- gas-phase ion-pair formation e⁻ + GeF4(thf) → GeF3(thf)⁺ + F⁻ + e⁻, thf: tetrahydrofuran: ωB97M-V//ωB97X-D3(BJ) (remark: not checked against measurements) thermochemical threshold energy at 0 K 8.57 eV
- the gas-phase dissociative electron attachment e⁻ + dmamp → (CH3)2NCH2C(O)CH3 + CH3⁻, parent molecule: 1-dimethylamino-2-methyl-2-propoxyl radical: PBE0-D3(BJ)//ωB97X-D3(BJ) (remark: not checked against measurements) thermochemical threshold energy at 0 K 0.42 eV
- gas-phase ion-pair formation e⁻ + Si(CH2SiMe3)F3 → Si(CH2SiMe3)F2⁺ (rearranged) + F⁻ + e⁻: B2GP-PLYP-D3(BJ)//ωB97X-D3(BJ) (remark: not checked against measurements) thermochemical threshold energy at 0 K 9.17 eV
- gas-phase dissociative electron attachment e⁻ + Ir(C5Me5) → Ir⁻ + C5Me5: PBE0-D3(BJ)//ωB97X-D3(BJ) (remark: not checked against measurements; a ground state's spin is unsure) thermochemical threshold energy at 0 K 1.60 eV
- dissociative attachment (e + PdO → Pd⁻ + O, gas phase): r2SCAN-D4//ωB97X-D3(BJ) (remark: not checked against measurements) thermochemical threshold energy at 0 K 2.19 eV
- gas-phase DEA reaction BiCl2 + e⁻ → BiCl⁻ + Cl: ωB97M-V//ωB97X-D3(BJ) (remark: not checked against measurements) thermochemical threshold energy at 0 K 1.03 eV
- dissociative ionization of gaseous SiCl2 into SiCl + Cl⁺ + 2 e⁻ by electron impact: r2SCAN-D4//ωB97X-D3(BJ) (remark: not checked against measurements) thermochemical threshold energy at 0 K 17.46 eV
- gas-phase ion-pair formation e⁻ + GaMe(OEt) → GaMe⁺ + OEt⁻ + e⁻: B2GP-PLYP-D3(BJ)//ωB97X-D3(BJ) (remark: not checked against measurements) thermochemical threshold energy at 0 K 8.52 eV
- gas-phase ion-pair production with cation rearrangement (e⁻ + CoH2Cl → CoH2⁺ + Cl⁻ + e⁻): B2GP-PLYP-D3(BJ)//ωB97X-D3(BJ) (remark: not checked against measurements; a ground state's spin is unsure; a species has a lower, rearranged form) thermochemical threshold energy at 0 K 6.05 eV
- electron-induced heterolytic cleavage RhOF2 → RhF2⁺ + O⁻ in the gas phase: B2GP-PLYP-D3(BJ)//ωB97X-D3(BJ) (remark: not checked against measurements) thermochemical threshold energy at 0 K 12.86 eV
- gas-phase dissociative electron attachment e⁻ + MoCpCl(CO)3 → MoCp(CO)3 + Cl⁻: r2SCAN-D4//ωB97X-D3(BJ) (remark: not checked against measurements) thermochemical threshold energy at 0 K -0.48 eV
- gas-phase ion-pair formation e⁻ + Al(MeCp)Me → AlMe⁺ + MeCp⁻ + e⁻: r2SCAN-D4//ωB97X-D3(BJ) (remark: not checked against measurements) thermochemical threshold energy at 0 K 8.19 eV
- the gas-phase dissociative electron attachment e⁻ + HfCp(OH) → Hf(OH) + Cp⁻: PBE0-D3(BJ)//ωB97X-D3(BJ) (remark: not checked against measurements) thermochemical threshold energy at 0 K 2.59 eV
- electron-induced heterolytic cleavage ScCl2 → ScCl⁺ + Cl⁻ in the gas phase: r2SCAN-D4//ωB97X-D3(BJ) (remark: not checked against measurements) thermochemical threshold energy at 0 K 8.00 eV
- gas-phase ion-pair formation e⁻ + AlMe2(SiMe3) → AlMe(SiMe3)⁺ + CH3⁻ + e⁻: PBE0-D3(BJ)//ωB97X-D3(BJ) (remark: not checked against measurements) thermochemical threshold energy at 0 K 9.04 eV
- dissociative ionization of gaseous AsO2I into AsO2 + I⁺ + 2 e⁻ by electron impact: B2GP-PLYP-D3(BJ)//ωB97X-D3(BJ) (remark: not checked against measurements) thermochemical threshold energy at 0 K 11.84 eV
- the gas-phase dissociative electron attachment e⁻ + HfCp(NMe2)2 → Hf(NMe2)2 + Cp⁻: B2GP-PLYP-D3(BJ)//ωB97X-D3(BJ) (remark: not checked against measurements) thermochemical threshold energy at 0 K 2.48 eV
- gas-phase ion-pair formation e⁻ + CuCl(NMe3) → Cu(NMe3)⁺ + Cl⁻ + e⁻: B2GP-PLYP-D3(BJ)//ωB97X-D3(BJ) (remark: not checked against measurements) thermochemical threshold energy at 0 K 7.03 eV
- the gas-phase dissociative ionization e⁻ + Ta(O)H(OiPr)2 → Ta(O)H(OiPr) + OiPr⁺ (rearranged) + 2 e⁻: ωB97M-V//ωB97X-D3(BJ) (remark: not checked against measurements) thermochemical threshold energy at 0 K 10.99 eV
- dissociative electron attachment to gas-phase MoF2Cl yielding F⁻ and MoFCl: CCSD(T)//ωB97X-D3(BJ) (remark: not checked against measurements) thermochemical threshold energy at 0 K 1.97 eV
- electron-impact ion-pair formation from gas-phase AlH(NH3) producing AlH⁻ and NH3⁺: PBE0-D3(BJ)//ωB97X-D3(BJ) (remark: not checked against measurements) thermochemical threshold energy at 0 K 10.27 eV
- gas-phase ion-pair formation e⁻ + GaMe2(NHMe) → GaMe(NHMe)⁺ + CH3⁻ + e⁻: B2GP-PLYP-D3(BJ)//ωB97X-D3(BJ) (remark: not checked against measurements) thermochemical threshold energy at 0 K 9.39 eV
- the gas-phase dissociative ionization e⁻ + Ru(MeCp) → Ru + MeCp⁺ + 2 e⁻: PBE0-D3(BJ)//ωB97X-D3(BJ) (remark: not checked against measurements; an atom's spin-orbit lowering may be too small; a ground state's spin is unsure) thermochemical threshold energy at 0 K 10.93 eV
- the gas-phase dissociative electron attachment e⁻ + RhF2Cl → RhFCl + F⁻: r2SCAN-D4//ωB97X-D3(BJ) (remark: not checked against measurements) thermochemical threshold energy at 0 K 0.13 eV
- electron ionization of gaseous PdH with loss of a neutral hydrogen atom to leave Pd⁺ + 2e⁻: B2GP-PLYP-D3(BJ)//ωB97X-D3(BJ) (remark: not checked against measurements; includes a large, rough spin-orbit shift) thermochemical threshold energy at 0 K 10.46 eV
- the gas-phase dissociative electron attachment e⁻ + CF2CFCF2 → CF2=C=CF2 + F⁻, parent molecule: pentafluoroallyl radical: r2SCAN-D4//ωB97X-D3(BJ) (remark: not checked against measurements) thermochemical threshold energy at 0 K -0.36 eV
- dissociative electron attachment to gas-phase H2NCH2CH2NH2 yielding H⁻ and NH2CH2CH2NH, parent molecule: ethylenediamine: ωB97M-V//ωB97X-D3(BJ) (remark: not checked against measurements) thermochemical threshold energy at 0 K 3.42 eV
- electron-induced heterolytic cleavage TaO(NH2)2 → Ta(NH2)2⁺ + O⁻ in the gas phase: r2SCAN-D4//ωB97X-D3(BJ) (remark: not checked against measurements; a ground state's spin is unsure) thermochemical threshold energy at 0 K 13.22 eV
- gas-phase dissociative electron attachment e⁻ + GeH2MeCl → GeHMeCl + H⁻: ωB97M-V//ωB97X-D3(BJ) (remark: not checked against measurements) thermochemical threshold energy at 0 K 2.73 eV
- dissociative ionization of gaseous SnH3(NH2) into SnH2(NH2) + H⁺ + 2 e⁻ by electron impact: B2GP-PLYP-D3(BJ)//ωB97X-D3(BJ) (remark: not checked against measurements) thermochemical threshold energy at 0 K 16.58 eV
- dissociative electron attachment to gas-phase BClI yielding I⁻ and BCl: r2SCAN-D4//ωB97X-D3(BJ) (remark: not checked against measurements) thermochemical threshold energy at 0 K -0.68 eV
- dissociative ionization of gaseous SiFCl2 into SiCl2 + F⁺ + 2 e⁻ by electron impact: ωB97M-V//ωB97X-D3(BJ) (remark: not checked against measurements) thermochemical threshold energy at 0 K 21.90 eV